Calculated properties

crystal, symmetry, functional, result
orthorhombic BeBrCl, "Cmc2_1, #36", r²SCAN+rVV10, volume 22.3 Å³ per atom
triclinic Be2LiKF6, "P-1, #2", r²SCAN+rVV10, energy of formation -3.34 eV per atom